Simulation summary

Crystal & Space group & System & Functional & Remark & Result \\
\hline
CdZn$_{2}$SSe$_{2}$ & Cm, no. 8 & - & hybrid DFT (HSE06) & - & unit cell dimension a 13.50 angstrom; b-axis lattice constant 4.045 angstrom; lattice parameter c 5.767 angstrom; calculated density 5.041 g cm⁻³; mean nearest-neighbor separation 2.429 angstrom; Cd–neighbour distance averaged over the 4 closest atoms 2.615 angstrom \\
TaPt$_{2}$Si$_{3}$ & - & (010)-oriented slab, roughly 9 angstroms thick, using the ordered phase's crystallographic axes & DFT (PBEsol) & - & unit cell dimension a 3.560 angstrom; b-axis lattice constant 5.476 angstrom; mean nearest-neighbor separation 2.435 angstrom; thickness d from the bottommost to the topmost atom 7.760 angstrom \\
BaY3Ru & Pmma & (001) surface, 19.9 Å film & HISS & doubtful: it includes the strain energy of another functional's geometry & surface energy 0.6 J m⁻² \\
La$_{2}$Au$_{4}$GaGe$_{3}$ & C222, no. 21 & - & DFT (r2SCAN) & - & density of states within about 0.4 eV of the Fermi energy 0.342 states/eV per atom \\